Simulation summary

compound	symmetry	system	method	remark	result
ScInN₂	R-3m	-3% [0001] uniaxial strain	DFT-PBE	-	lattice parameter along the a axis 3.293 angstrom; cell parameter along the c axis 30.83 angstrom; density ρ 6.462 g/cm3; nearest-neighbor distance averaged over all atoms 2.281 angstrom; shortest In–X distance (X in the first shell) 2.323 angstrom; maximum distance from In to its first-shell neighbors 2.326 angstrom
YSc2In2N5	Imm2	-	DFT-PBEsol	doubtful	mean high-frequency relative permittivity 9.508; directionally averaged long-wavelength refractive index 3.083
TiTaGe₄	F222	-	DFT-PBE	-	lattice parameter along the a axis 5.063 angstrom; b lattice parameter 8.699 angstrom; cell parameter along the c axis 8.876 angstrom; density ρ 8.824 g/cm3; nearest-neighbor distance averaged over all atoms 2.649 angstrom; shortest Ta–X distance (X in the first shell) 2.668 angstrom
lead(II) oxide	-	atomically thin sheet	DFT-r2SCAN	-	E_vac − E_CBM 1.83 eV
wurtzite lithium iodide	-	-0.75% (0001) biaxial strain	PBE+D3	-	electron band mass 0.34 m₀
MoReS₂Se₂	-	atomically thin sheet	DFT (LDA)	doubtful	E_vac − EF 4.92 eV
YbMg₂Bi₂	P-3m1	under biaxial strain of +2.4% in the (0001) plane, other dimensions fixed	DFT-PBE	without LO-TO splitting	ω_max(Γ) 209 cm-1
SiGe	P-6m2	-1.6% [11-20] uniaxial strain	Tersoff (force field)	-	mean atomic volume 21.1 A^3/atom
HfSe2	Fm-3m	-	DFT-r2SCAN	-	near-Fermi-level density of states (DOS, window half-width ≈ 0.2 eV) 0.234 states/eV per atom; mean Fermi velocity ⟨vF⟩ 4.533 10⁵ m/s
ruthenium tetroxide	P-43n	under 2 GPa pressure	r²SCAN+D3(BJ)	-	hole effective mass (harmonic mean over directions) 3.315 m₀
Al₂AsSb	P-4m2	-	DFT-PBE	without LO-TO splitting	ω_max(Γ) 348 cm-1
Pb6SnTe7	R-3	-	DFT-PBEsol	doubtful	hole effective mass (harmonic mean over directions) 0.088 m₀
BaAl₂SnO₆	R32	under 6 GPa pressure	DFT-PBE	-	lattice parameter along the a axis 5.350 angstrom; cell parameter along the c axis 13.36 angstrom; density ρ 6.108 g/cm3; nearest-neighbor distance averaged over all atoms 2.002 angstrom; shortest Sn–X distance (X in the first shell) 2.070 angstrom; maximum distance from Sn to its first-shell neighbors 2.070 angstrom
Tl₂SnSe₃	P-1	-	DFT-PBE	-	electron band mass 0.27 m₀
YGa₂Al₃N₆	P3m1	+1% (11-20) biaxial strain	HSE06@PBE	-	calculated E_gap 3.18 eV
titanium aluminide	P-6m2	under 4 GPa pressure	SevenNet-0 (machine-learned potential)	without LO-TO splitting	ω_max(Γ) 248 cm-1